crystal & space group & theory & remark & result \\
\hline
K2AlGaTe4 & I-42m & HSE06 hybrid DFT & - & elastic constant C13 6.75 GPa; elastic constant C33 62.01 GPa; elastic constant C44 10.20 GPa; Poisson's ratio (Hill average) 0.239; longitudinal speed of sound in a polycrystal 2.816 km/s; transverse speed of sound in a polycrystal 1.648 km/s \\
HgZn5S3Se3 & P3m1 & GGA-PBEsol & - & elastic constant C13 43.05 GPa; elastic constant C33 123.9 GPa; elastic constant C44 23.91 GPa; Poisson's ratio (Hill average) 0.322; longitudinal speed of sound in a polycrystal 4.359 km/s; transverse speed of sound in a polycrystal 2.234 km/s \\
CoTiNi2N & P4/mmm & GGA-PBEsol & doubtful & elastic constant C13 183.2 GPa; elastic constant C33 378.7 GPa; elastic constant C44 18.49 GPa; highest zone-centre vibration of the computed cell 647.7 cm⁻¹; largest spin moment on one atom 0.778 μB; Poisson's ratio (Hill average) 0.421 \\
Cs2Sr2SbAs & P4mm & GGA-PBEsol & - & elastic constant C13 12.05 GPa; elastic constant C33 29.27 GPa; elastic constant C44 4.27 GPa; Poisson's ratio (Hill average) 0.302; longitudinal speed of sound in a polycrystal 2.594 km/s; transverse speed of sound in a polycrystal 1.382 km/s \\
Y2ScInN4 & P4mm & GGA-PBEsol & - & elastic constant C13 115.0 GPa; elastic constant C33 296.7 GPa; elastic constant C44 99.88 GPa; Poisson's ratio (Hill average) 0.247; longitudinal speed of sound in a polycrystal 7.161 km/s; transverse speed of sound in a polycrystal 4.150 km/s \\
Be2SrAs2 & P-3m1 & SOGGA & - & elastic constant C13 35.07 GPa; elastic constant C33 151.0 GPa; elastic constant C44 22.91 GPa; Poisson's ratio (Hill average) 0.278; longitudinal speed of sound in a polycrystal 5.161 km/s; transverse speed of sound in a polycrystal 2.860 km/s \\
Fr2SnCl4 & I4/mmm & HISS & - & elastic constant C13 9.40 GPa; elastic constant C33 33.41 GPa; elastic constant C44 4.59 GPa; Poisson's ratio (Hill average) 0.322; longitudinal speed of sound in a polycrystal 2.531 km/s; transverse speed of sound in a polycrystal 1.298 km/s \\
Zr2InN & R3m & GGA-PBEsol & - & elastic constant C13 94.78 GPa; elastic constant C33 240.7 GPa; elastic constant C44 84.97 GPa; Poisson's ratio (Hill average) 0.252; longitudinal speed of sound in a polycrystal 5.808 km/s; transverse speed of sound in a polycrystal 3.345 km/s \\
YSeF & P4/nmm & GGA-PBEsol & - & elastic constant C13 70.86 GPa; elastic constant C33 152.8 GPa; elastic constant C44 55.35 GPa; Poisson's ratio (Hill average) 0.271; longitudinal speed of sound in a polycrystal 5.389 km/s; transverse speed of sound in a polycrystal 3.019 km/s \\
Ni2CuGa & I-4m2 & GGA-PBEsol & - & elastic constant C13 167.9 GPa; elastic constant C33 231.4 GPa; elastic constant C44 95.59 GPa; Drude plasma energy (mean over directions) 5.601 eV; Drude plasma energy (in the basal plane) 4.979 eV; Drude plasma energy (along c) 6.671 eV \\
Ti2TaBi & P4/mmm & HSE12s & - & elastic constant C13 86.93 GPa; elastic constant C33 268.9 GPa; elastic constant C44 76.94 GPa; Poisson's ratio (Hill average) 0.275; longitudinal speed of sound in a polycrystal 4.726 km/s; transverse speed of sound in a polycrystal 2.633 km/s \\
Cd2Zn5Se7 & R3m & GGA-PBEsol & - & elastic constant C13 38.54 GPa; elastic constant C33 112.7 GPa; elastic constant C44 19.47 GPa; Poisson's ratio (Hill average) 0.328; longitudinal speed of sound in a polycrystal 4.066 km/s; transverse speed of sound in a polycrystal 2.055 km/s \\
HfTiCu & I4mm & HSE06 hybrid DFT & - & elastic constant C13 94.90 GPa; elastic constant C33 170.6 GPa; elastic constant C44 73.31 GPa; Poisson's ratio (Hill average) 0.292; longitudinal speed of sound in a polycrystal 4.643 km/s; transverse speed of sound in a polycrystal 2.515 km/s \\
AgBiF4 & I4_1/amd & GGA-PBEsol & - & elastic constant C13 62.49 GPa; elastic constant C33 135.1 GPa; elastic constant C44 21.28 GPa; Poisson's ratio (Hill average) 0.378; longitudinal speed of sound in a polycrystal 3.886 km/s; transverse speed of sound in a polycrystal 1.723 km/s \\
AgCu2Pt & P-6m2 & GGA-PBEsol & - & elastic constant C13 109.7 GPa; elastic constant C33 276.9 GPa; elastic constant C44 43.67 GPa; Poisson's ratio (Hill average) 0.340; longitudinal speed of sound in a polycrystal 4.480 km/s; transverse speed of sound in a polycrystal 2.204 km/s \\
VTiS3Se & P3m1 & r2SCAN+D3(BJ) & - & elastic constant C13 12.26 GPa; elastic constant C33 45.13 GPa; elastic constant C44 16.09 GPa; largest spin moment on one atom 1.176 μB; Poisson's ratio (Hill average) 0.233 \\